According to HISS, BeCu2SnTe4 in I-4 (remark: doubtful) has an electron effective mass of 0.22 m_e.

At the r²SCAN level, Ag2Al4CuIr in P3m1 (-0.8% strain applied along the [11-20] axis) shows a mean transverse strain of 0.283 %.

At the HSE06+D3 level, LuAlBr2Cl4 in P1 shows a volume of 28.2 Å³/atom.

According to PBEsol, MgSnP2 in I-42d has an elastic constant C44 of 36.84 GPa, a highest zone-centre vibration of the computed cell of 359.7 cm⁻¹, a Poisson's ratio (Hill average) of 0.313, a longitudinal speed of sound in a polycrystal of 5.271 km/s, a transverse speed of sound in a polycrystal of 2.749 km/s and an elastic Debye temperature of 313.9 K.

At the r²SCAN level, CsH2I in Pmmn shows a lattice constant a of 5.500 Å, a lattice constant b of 5.694 Å, a lattice constant c of 8.097 Å, a density of 3.429 g/cm³ and a mean distance to the nearest neighbour of 1.979 Å.

At the r²SCAN level, GeLi2MoN4 in I-4 (remark: doubtful: two programs disagree under PBEsol) shows a formation energy of -0.56 eV/atom.

At the PBEsol level, CdN4Zr3 in I4/mmm shows a lowest optical phonon at the zone centre (negative if imaginary) of 120.0 cm⁻¹.

According to HSE03, Ti2CuAg3 in P-6m2 (+0.75% biaxial strain in the (11-20) plane) has a density of states within about 0.2 eV of the Fermi level of 0.642 states/eV per atom, an energy relative to the unstrained cell of 1.147 meV/atom and a mean in-plane stress, positive in tension of 1.426 GPa.

According to r2SCAN+D3(BJ), ClP3 in Cmc21 has a density of 2.660 g/cm³, a mean distance to the nearest neighbour of 2.117 Å, a lattice constant b of 13.06 Å and a mean distance from the P site to its first shell of neighbours of 2.147 Å.

According to HISS+SOC, Pt3Al in Pm-3m has a volume of 14.4 Å³/atom.

According to LDA, AgCuSb2 in Amm2 has a density of states within about 0.2 eV of the Fermi level of 0.389 states/eV per atom and a mean Fermi velocity of 7.185 10⁵ m/s.

According to PET-OMat-S (machine-learned potential), Co4NbV3 in I4/mmm has a formation energy of -0.08 eV/atom.

According to AM05, CsH4Rb3Se4 in P1 has a formation energy of -0.82 eV/atom.

At the r²SCAN level, YZrP2 in P4/mmm shows a density of states within about 0.2 eV of the Fermi level of 0.329 states/eV per atom, a mean Fermi velocity of 7.443 10⁵ m/s, a Drude plasma energy (mean over directions) of 5.156 eV, a Drude plasma energy (in the basal plane) of 5.036 eV, a Drude plasma energy (along c) of 5.388 eV and a resistivity times mean free path, ρλ (mean over directions) of 14.97 10⁻¹⁶ Ω m².

According to PBEsol, GaP has a mean lattice thermal conductivity at 300 K of 103.1 W/(m K) and a mean lattice thermal conductivity at 300 K with a single isotope of each element of 115.4 W/(m K). Experimentally, it has a thermal conductivity of 75.2 W/(m K) (cubic, 298 K).

According to AFQMC, NaSbTe2 in R-3m has a cohesive energy of 2.707 eV/atom.

At the SOGGA level, ordered Sc0.75Ga0.25N in Cmmm (-1% (010) biaxial strain) shows a volume of 10.6 Å³/atom.

At the HSE06 level, GeSi8C in R3m (on the lattice of SnSi8C) shows a density of states within about 0.2 eV of the Fermi level of 0.023 states/eV per atom.

According to r²SCAN, La2CoNiO6 in R-3 has a lattice constant a of 5.477 Å, a lattice constant c of 13.10 Å, a density of 7.194 g/cm³ and a mean distance to the nearest neighbour of 2.013 Å.

According to PET-MAD-S 1.6 (machine-learned potential), O6Ra2SnZr in Fm-3m has a volume of 15.3 Å³/atom.

At the PBEsol level, Ga2AlN3 in P31m shows a volume of 11.1 Å³/atom.

According to PET-OMat-S (machine-learned potential), MoNi in P21/m has a lowest optical phonon at the zone centre (negative if imaginary) of 125.5 cm⁻¹.

According to MACE-MPA-0 (machine-learned potential), Ca2MgO3 in P-3m1 has a shear modulus (Hill average) of 75.30 GPa, a Young's modulus (Hill average) of 185.4 GPa, an elastic constant C11 of 209.7 GPa, an elastic constant C12 of 73.31 GPa, an elastic constant C13 of 55.81 GPa and an elastic constant C33 of 244.5 GPa.

According to r2SCAN+D3(BJ), Cl6Rb2Se in Fm-3m (remark: doubtful: it includes the strain energy of another functional's geometry) has a formation energy of -1.39 eV/atom.

At the PET-OMAD-S (machine-learned potential) level, CsCu3SSe in P3m1 shows a lowest optical phonon at the zone centre (negative if imaginary) of 55.46 cm⁻¹.

According to HSE06, ordered Ge2.5Sn1.5C3 in Cm has a formation energy of 0.76 eV/atom.

According to r2SCAN+D4, CuK4O2RbSe in P4/mmm has a computed band gap of 1.47 eV.

At the PBEsol level, MgZn2Sb2 in C2/m shows a computed band gap of 0.00 eV.

At the PBEsol level, Ba2CrNbO5S in I4mm (remark: not the ground state) shows a shear modulus (Hill average) of 73.52 GPa, a Young's modulus (Hill average) of 184.0 GPa, a highest zone-centre vibration of the computed cell of 671.5 cm⁻¹, a largest spin moment on one atom of 2.448 μB, a Poisson's ratio (Hill average) of 0.251 and a longitudinal speed of sound in a polycrystal of 5.994 km/s.

According to HSE06, Pb2Br2ICl in Pm has a computed band gap of 3.22 eV.

According to DD-r2SCANH, GaNaSe2 in I-42d has a computed band gap of 3.50 eV.

At the r²SCAN level, fergusonite LaNbO4 shows a formation energy of -3.43 eV/atom.